First-principles data

* a single Sn adatom at a close-packed step of W(110): r2SCAN+rVV10 (remark: the slab's magnetism may be an artefact) distance to the closest W atom at the foot of the step 2.83 angstrom, Bader charge at the step's foot -0.12 e, unsigned Hirshfeld atomic spin moment at the foot of the step 0.00 μB